{"compound": "BaSi3O7", "space_group": "Ama2, No. 40", "method": "r²SCAN", "formation energy from the elements [eV/atom]": -3.12}
{"compound": "NaBa4Lu3H6O6", "space_group": "Im-3m", "method": "r²SCAN", "formation energy from the elements [eV/atom]": -2.10}
{"compound": "ordered RbTe0.5S0.5", "space_group": "R3m, No. 160", "method": "r2SCAN+rVV10", "formation energy from the elements [eV/atom]": -0.98}
{"compound": "Fe3RuOs4", "space_group": "Amm2, No. 38", "method": "r²SCAN", "formation energy from the elements [eV/atom]": 0.11}
{"compound": "YZnGaGe", "space_group": "P-3m1, No. 164", "method": "r²SCAN", "formation energy from the elements [eV/atom]": -0.56}
{"compound": "VMoO5", "space_group": "Pnma", "method": "r²SCAN", "formation energy from the elements [eV/atom]": -2.27}
{"compound": "Y2O2Te", "space_group": "I4/mmm, No. 139", "method": "r2SCAN+rVV10", "formation energy from the elements [eV/atom]": -3.30}
{"compound": "δ′-NbN", "space_group": "P63/mmc, No. 194", "system": "spin-unpolarized", "method": "r²SCAN", "formation energy from the elements [eV/atom]": -1.32, "experiment": "NbN (phase not stated): formation enthalpy -235.1 kJ/mol (298 K)"}
{"compound": "Ti3B4", "space_group": "Immm, No. 71", "method": "r²SCAN", "formation energy from the elements [eV/atom]": -0.99}
{"compound": "Cs2AgTaTe4", "space_group": "Fddd", "method": "r2SCAN+rVV10", "formation energy from the elements [eV/atom]": -0.80}
{"compound": "K2Se2", "space_group": "P-62m, No. 189", "method": "r2SCAN+rVV10", "formation energy from the elements [eV/atom]": -1.11}
{"compound": "Si3Te4", "space_group": "R-3m, No. 166", "method": "r2SCAN+rVV10", "formation energy from the elements [eV/atom]": 0.09}